Calculated properties

Formula  Space group  Method  Independent-particle birefringence Δn in the long-wavelength limit  Long-wavelength refractive index (IPA)
Mg₈V₅O₁₆  P1, #1  r²SCAN+U with independent particles and r²SCAN+U's gap, at long wavelengths  0.452  2.21